With rev-vdW-DF2, we obtain for Ru(PF3)5 on NH-precovered Ru(0001) (5.7 NH/nm²) (1.59 nm² of surface per periodic cell) a longest Ru–P bond in the adsorbed species of 2.26 Å and a longest F–P bond in the adsorbed species of 1.59 Å.